Computed values

r2SCAN gives monoclinic Cs$_3$AmF$_7$ (space group #8) an other spins edge below the valence band top of 0.99 eV and an other spins edge above the conduction band bottom of 1.96 eV.
r2SCAN+rVV10 predicts that rhombohedral CsK$_2$LaCl$_6$ (space group #146) has a calculated least direct gap of 5.27 eV.
r2SCAN predicts that monoclinic Y$_2$ScNi$_2$ (space group #12) has a mean Bader charge (Y) of 1.34 e, a mean Bader charge (Sc) of 1.24 e and a mean Bader charge (Ni) of -1.96 e.
r2SCAN predicts that tetragonal ThFe$_4$Al$_8$ (space group #139) has a sizes of spin moments (with spin-orbit coupling, Fe) of 2.13 μB.
r2SCAN predicts that HfTaPd6 (space group P63/mmc) has a mean interband ε2 from 800 to 2500 nm of 19.
r2SCAN gives triclinic Cu$_2$Zn$_3$(AsO$_4$)$_4$ (space group #1) a net magnetic moment of 0.00 μB/atom.
r2SCAN+rVV10 gives CaY5Bi6 (space group C2/m) a nearest neighbours (Y–Bi) of 3.13 Å and a nearest neighbours (Ca–Bi) of 3.19 Å.
r2SCAN+rVV10 gives rhombohedral Tl$_2$O (space group #166) a mean electron effective mass of 0.18 m_e.
r2SCAN+rVV10 gives KHgICl2 (space group P21/m) a mean Bader charge (K) of 0.86 e, a mean Bader charge (Hg) of 0.70 e, a mean Bader charge (I) of -0.34 e and a mean Bader charge (Cl) of -0.61 e.
r2SCAN predicts that orthorhombic La$_2$Mg$_4$RuAg (space group #38) has an interband ε2 (0.5 eV) of 75, an interband ε2 (0.75 eV) of 45, an interband ε2 (1 eV) of 30, an interband ε2 (1.25 eV) of 25, an interband ε2 (1.5 eV) of 23 and an interband ε2 (2 eV) of 17.
r2SCAN gives monoclinic Au$_8$Sn$_2$Ge (space group #12) a plasma frequency of 5.33 eV, a rms Fermi velocity of 8.15 ×10⁵ m/s, a resistivity times mean free path of 15.2 ×10⁻¹⁶ Ω m², a lowest plasma frequency of 4.62 eV, a highest plasma frequency of 6.20 eV and a resistivity times mean free path along best axis of 12.0 ×10⁻¹⁶ Ω m².
r2SCAN gives CaLaY14 (space group Amm2) a volume of 34.3 Å³/atom.
r2SCAN gives orthorhombic Sc$_3$Ir$_2$Si$_4$ (space group #62) a mean Bader basin volume (Sc) of 10.9 Å³, a mean Bader basin volume (Ir) of 24.6 Å³ and a mean Bader basin volume (Si) of 16.3 Å³.
r2SCAN shifted to the HSE06 gap gives tetragonal KLa$_2$GaO$_5$ (space group #140) a refractive index at long wavelengths of 1.92, an electronic permittivity of 3.70, a refractive index at 589 nm of 1.96, a birefringence at long wavelengths of 0.044, a birefringence at 589 nm of 0.049 and a Abbe number of 41.
r2SCAN+rVV10 gives monoclinic Y$_6$SnSe$_5$ (space group #12) a calculated band gap with spin-orbit coupling of 0.00 eV.
r2SCAN predicts that orthorhombic InNb$_2$S$_4$ (space group #44) has an absorption of a small sphere in water (400 to 700 nm) of 7.5 μm²/μm³ and an absorption of a small sphere in water (700 to 1350 nm) of 3.8 μm²/μm³.
r2SCAN+U predicts that monoclinic LiV$_2$(PO$_4$)$_3$ (space group #14) has an elastic constant (C44) of 54.9 GPa, an elastic constant (C55) of 58.1 GPa, an elastic constant (C66) of 75.4 GPa, an elastic constant (C15) of 7.8 GPa, an elastic constant (C25) of 4.5 GPa and an elastic constant (C35) of 8.3 GPa.
r2SCAN predicts that Sr2NiCuGa2 (space group Ibam) has a formation energy of -0.33 eV/atom.
r2SCAN + SOC gives triclinic Y$_5$GaS$_9$ (space group #2) a valence spin splitting of 0.00 meV, a valence spin splitting coefficient α of 0.00 eV Å, a conduction spin splitting of 0.00 meV and a conduction spin splitting coefficient α of 0.00 eV Å.
r2SCAN gives Au1 N1 Zr3 (space group Cmcm) an interband ε2 (3 eV) of 10 and an interband ε2 (5 eV) of 9.2.
r2SCAN+rVV10 gives trigonal Na$_2$CeAs$_2$ (space group #164) a nearest neighbours (Na–As) of 2.88 Å and a nearest neighbours (Ce–As) of 2.97 Å.
r2SCAN+rVV10 gives orthorhombic ordered RbNa$_{0.5}$Li$_{0.5}$O (space group #72) an electron mass (along b) of 0.38 m_e, an electron mass (along a) of 0.39 m_e and an electron mass (along c) of 0.43 m_e.
r2SCAN+rVV10 gives orthorhombic K$_2$RuONI$_5$ (space group #62) a field gradient Vzz (K) of 0.57 ×10²¹ V/m², a field gradient's asymmetry (K) of 0.74, a quadrupole coupling size (K) of 0.829 MHz, a highest NQR line (K) of 0.451 MHz, a field gradient Vzz (Ru) of 3.83 ×10²¹ V/m² and a field gradient's asymmetry (Ru) of 0.06.
r2SCAN+rVV10 gives monoclinic Rb$_2$BaSn$_2$Te$_4$ (space group #12) a nearest neighbours (Sn–Te) of 2.85 Å, a nearest neighbours (Ba–Te) of 3.42 Å and a nearest neighbours (Rb–Sn) of 3.69 Å.